DFT results

According to DFT (LDA), tetragonal PbCaTi2O6 in P4/mmm has a c33 of 366.5 GPa, a c44 of 99.59 GPa, a ν_VRH of 0.273, an aggregate compressional wave velocity V_P of 7.397 km/s, an aggregate shear-wave velocity V_S of 4.136 km/s and a Debye temperature from elastic constants of 609.9 K.
At the BLYP+D3 level, InAl2Sb3 in P3m1 shows a c33 of 94.66 GPa, a c44 of 23.77 GPa, a ν_VRH of 0.253, an estimated Vickers hardness (empirical correlation) of 4.122 GPa, an aggregate compressional wave velocity V_P of 4.272 km/s and an aggregate shear-wave velocity V_S of 2.457 km/s.